Computed values

the reaction CH3OH* → CH3O* + H* on Ir(111) precovered with 1.9 (EtCp) per nm², 1.61 nm² cell / rev-vdW-DF2 / O-H distance in the transition state (breaking bond): 1.40 Å / magnitude of the transition state's imaginary frequency (rigid slab): 1027 cm-1 / net Bader charge on the adsorbate in the transition state: -0.24 e / zero-point correction to the forward barrier: -0.16 eV
surface reaction H2O* + Cl* ⟶ HCl* + OH* on the Al/Ru-terminated RuAl(110) slab / rev-vdW-DF2 / O-H distance in the transition state (breaking bond): 3.47 Å / H-Cl distance in the transition state (forming bond): 1.30 Å / magnitude of the transition state's imaginary frequency (rigid slab): 105 cm-1 / net Bader charge on the adsorbate in the transition state: -0.72 e / zero-point correction to the forward barrier: -0.12 eV
reaction of adsorbed CH3OH with adsorbed Cl to give adsorbed CH3O and adsorbed HCl on Mo(110) pre-covered with 8.9 Cl atoms per nm², surface cell area 1.12 nm² / rev-vdW-DF2 (remark: the saddle has no imaginary mode on a rigid slab) / O-H distance in the transition state (breaking bond): 1.11 Å / H-Cl distance in the transition state (forming bond): 1.66 Å / net Bader charge on the adsorbate in the transition state: -0.66 e / zero-point correction to the forward barrier: -0.03 eV
the reaction Mo(OH)Cl4* → MoOCl4* + H* on Si-terminated Mo5Si3(110) / rev-vdW-DF2 / O-H distance in the transition state (breaking bond): 1.38 Å / magnitude of the transition state's imaginary frequency (rigid slab): 1360 cm-1 / net Bader charge on the adsorbate in the transition state: -2.17 e / zero-point correction to the forward barrier: -0.17 eV
surface step H2O* + Cl* → HCl* + OH* on the Al/Cu-terminated (001) surface of η2-CuAl, indexed with b < c < a / rev-vdW-DF2 / O-H distance in the transition state (breaking bond): 3.42 Å / H-Cl distance in the transition state (forming bond): 1.30 Å / magnitude of the transition state's imaginary frequency (rigid slab): 207 cm-1 / net Bader charge on the adsorbate in the transition state: -0.90 e / zero-point correction to the forward barrier: -0.14 eV
H2O* → OH* + H* on Si-terminated NiSi2(111) with 15.6 Si/nm² preadsorbed, surface cell area 1.15 nm² / rev-vdW-DF2 (remark: the surface itself rearranges) / O-H distance in the transition state (breaking bond): 1.24 Å / magnitude of the transition state's imaginary frequency (rigid slab): 1128 cm-1 / net Bader charge on the adsorbate in the transition state: -0.43 e / zero-point correction to the forward barrier: -0.12 eV
*CH3CH2OH → *CH3CH2O + *H on PF3*-precovered Rh(111), 3.0 PF3* nm⁻², surface cell area 1.01 nm² / rev-vdW-DF2 / O-H distance in the transition state (breaking bond): 1.52 Å / magnitude of the transition state's imaginary frequency (rigid slab): 862 cm-1 / net Bader charge on the adsorbate in the transition state: -0.22 e / zero-point correction to the forward barrier: -0.25 eV
dmap* + CH3CH2OH* → Hdmap* + CH3CH2O* on Cu(111), Hdmap: 1-dimethylamino-2-propanol, dmap: 1-dimethylamino-2-propoxide / rev-vdW-DF2 / O-H distance in the transition state (breaking bond): 1.35 Å / O-H distance in the transition state (forming bond): 1.10 Å / magnitude of the transition state's imaginary frequency (rigid slab): 13 cm-1 / net Bader charge on the adsorbate in the transition state: -0.56 e / zero-point correction to the forward barrier: -0.06 eV
the reaction CH3OH* → CH3O* + H* on Ru(10-15) precovered with 1.8 (Cp) per nm², 1.69 nm² cell / rev-vdW-DF2 / O-H distance in the transition state (breaking bond): 1.36 Å / magnitude of the transition state's imaginary frequency (rigid slab): 1096 cm-1 / net Bader charge on the adsorbate in the transition state: -0.35 e / zero-point correction to the forward barrier: -0.20 eV